Calculated properties

a-GaZnO (Ga:Zn = 2:1), O atom (bonded to 1 Ga and 2 Zn; 3.15 Å from the defect) at an O vacancy (charge +2; the missing O was bonded to 2 Ga and 1 Zn; nearest metals Zn at 2.6 Å, Zn at 3.0 Å, Ga at 3.1 Å, Ga at 3.2 Å and Ga at 3.6 Å)
functional: r²SCAN
remark: such values missed their lab check; a learned potential made the glass
¹⁷O quadrupolar coupling constant C_Q: 5.83 MHz
EFG asymmetry parameter η: 0.19